First-principles data

1. α-cristobalite SiO2(101) with 4.9 single silanols per nm², band of the Si-O stretch of OH bonded to Si (mixed with the bend of OH bonded to Si; motion of the slab's own bonds; one mode per cell) at the reacting site before the step O-MoCl3(OH)* + H2O → O-MoCl2(OH)2* + HCl (earlier: MoCl5 binds at O-H and loses Cl as HCl, then H2O replaces the grafted group's Cl with OH, releasing HCl), 1.6 nm² cell: rev-vdW-DF2 (remark: such values missed their lab check in r2SCAN+rVV10) harmonic wavenumber 889 cm-1
2. (NH$_2$ + H)/Si(100)-(2×1) with one pair on every dimer and all pairs oriented alike along the row, band of the umbrella of CH3 bonded to C (mixed with the wag of CH2 bonded to C and N; 3 modes per cell) at the reacting site after the step N-H* + Hf(NEtMe)4 → N-Hf(NEtMe)3* + HNEtMe, cell covering 1.2 square nanometres: rev-vdW-DF2 (remark: the product may have lower forms) harmonic wavenumber (intensity-weighted mean) 1342 cm-1
3. beta-trisilicon tetranitride, Al-for-Si substitution neighboring a missing N atom, charge -1, Cs symmetry, local vibrational mode: the 2nd highest of 2, mostly of atoms other than the defect's Al, in a phonon gap: DFT (r2SCAN) (remark: its lab check passed, but had no case like this) harmonic wavenumber 825 cm-1, harmonic wavenumber (¹⁵N in place of ¹⁴N at an N 1.88 Å from the defect's Al) 810 cm-1
4. OH-covered monoclinic HfO$_2$(-111) (2.3 terminal OH nm⁻², 2.3 bridging OH nm⁻²), band of the Zr-O stretch of OH bonded to Hf and Zr (mixed with the bend of OH bonded to Hf and Zr; one mode per cell) at the reacting site after the step O-H* + ZrCl4 → O-ZrCl3* + HCl, cell covering 1.3 square nanometres: r2SCAN+rVV10 (remark: such values missed their lab check in r2SCAN+rVV10; the product may have lower forms; less sure, as it couples to atoms that were held) harmonic wavenumber 599 cm-1
5. hydroxylated (-111) surface of monoclinic ZrO$_2$ with 4.5 bridging OH groups per nm², band of the O-H stretch of OH bonded to Hf and two Zr (one mode per cell) at the reacting site after the step O-H* + O-HfCl3* → (O)2HfCl2* + HCl (earlier: HfCl4 binds at O-H and loses Cl as HCl), cell covering 1.3 square nanometres: rev-vdW-DF2 (remark: such values missed their lab check in r2SCAN+rVV10; the product may have lower forms) harmonic wavenumber 3601 cm-1
6. H-saturated Ge(100)-2×1 (two H per dimer, one on each Ge), band of the Ge-N stretch of N bonded to two C and Ge (mixed with the symmetric N-C stretch of CH3 bonded to N; one mode per cell) at the reacting site after the step Ge-H* + SiMe3(NMe2) → Ge-NMe2* + SiHMe3, cell covering 1.3 square nanometres: r2SCAN+rVV10 (remark: the product may have lower forms) harmonic wavenumber 564 cm-1, harmonic wavenumber with D in place of H 515 cm-1
7. zinc-blende ZnS(110), with one H2S for each top Zn, a third of them split into SH and H, band of the scissor of SH2 bonded to Zn (3 modes per cell) at the reacting site before the step S-H* + MoO2Cl2 → S-MoO2Cl* + HCl, 1.2 nm² cell: r2SCAN+rVV10 harmonic wavenumber (intensity-weighted mean) 1150 cm-1, harmonic wavenumber with D in place of H 826 cm-1
8. amorphous InGaZnO$_4$ surface carrying 6.9 × 10¹⁴ OH/cm², band of the O-H stretch of hydrogen-bonded OH bonded to Al and In (one mode per cell) at the reacting site before the step O-AlCl2* + H2O → O-AlCl(OH)* + HCl (earlier: AlCl3 monomer binds at O-H and loses Cl as HCl), cell covering 1.2 square nanometres: rev-vdW-DF2 (remark: such values missed their lab check in r2SCAN+rVV10; one small patch, and a learned potential made the glass) harmonic wavenumber 2938 cm-1
9. wurtzite GaN (P63mc), Sc on Ga's site next to Si on Ga's site, charge +1, C1 symmetry, local vibrational mode: the 6th highest of 7, in a phonon gap: DFT (r2SCAN) (remark: its lab check passed, but had no case like this) harmonic wavenumber 396 cm-1, harmonic wavenumber (³⁰Si in place of ²⁸Si at the defect's Si) 391 cm-1
10. 3C-SiC (F-43m), C on Si's site next to C on Si's site, 3C polytype, charge +2, Cs symmetry, local vibrational mode: the 4th highest of 6, mostly of atoms other than the defect's C and C, in a phonon gap: DFT (r2SCAN) (remark: its lab check passed, but had no case like this; the structure may be metastable in r2SCAN) harmonic wavenumber 717 cm-1
11. uncovered (0001) face of ruthenium, band of the N-H stretch of NH bonded to three Ru (one mode per cell) at the reacting site after the step NH2* → NH* + H* (earlier: NH2 is adsorbed alone), cell covering 1.0 square nanometres: r2SCAN+rVV10 (remark: such values missed their lab check in r2SCAN+rVV10; the product may have lower forms) harmonic wavenumber 3441 cm-1, anharmonic wavenumber (Morse estimate) 3272 cm-1, harmonic wavenumber with D in place of H 2517 cm-1
12. hydroxylated α-Al2O3(0001), with 15.3 bridging OH per nm², band of the C-O stretch of CO bonded to Ru (the lower in wavenumber of 2 such; one mode per cell) at the reacting site after the step Ru(dmbd)(CO)3 → Ru(dmbd)(CO)2* + CO (dmbd = 2,3-dimethylbutadiene), 1.4 nm² cell: DFT-PBEsol (remark: such values missed their lab check in r2SCAN+rVV10; the product may have lower forms) harmonic wavenumber 1940 cm-1
13. aluminium nitride, B-for-Al substitution neighboring a Si-for-Al substitution, charge -1, C1 symmetry, local vibrational mode: the highest of 4, mainly a stretch of N-Si: PBEsol at r2SCAN's lattice harmonic wavenumber 955 cm-1